Computed values

When the gas-phase reaction MoCl4(NCMe)2 → MoCl3(NCMe)2 + Cl (NCMe: acetonitrile) is calculated with a collision-limit estimate on ωB97M(2)//PBE0-D3(BJ) (remark: not checked against measurements; a ground state's spin is unsure), the log10 of an upper bound on the high-pressure rate constant in s⁻¹ (200 °C) is -13.7, the log10 of an upper bound on the high-pressure rate constant in s⁻¹ (300 °C) is -8.3 and the log10 of an upper bound on the high-pressure rate constant in s⁻¹ (400 °C) is -4.5. We ran a collision-limit estimate on ωB97M(2)//PBE0-D3(BJ) on the gas-phase reaction Mo(CO)5(NMe3) → Mo(CO)5 + NMe3 (remark: not checked against measurements) and found that its log10 of an upper bound on the high-pressure rate constant in s⁻¹ (200 °C) is 2.9.